First-principles data

1. low-density non-crystalline InGaZnO4 (mass density 4.75 g/cm³), O atom (neighbours Ga at 1.81 Å (which has 4 O), Ga at 1.86 Å (4 O), In at 2.08 Å (5 O)), defect-free, quenched sample 4: r²SCAN ΔSCF (remark: not checked against measurements; a learned potential made the glass) core-level O 1s binding-energy shift (relative to its element's mean in the defect-free film) 0.51 eV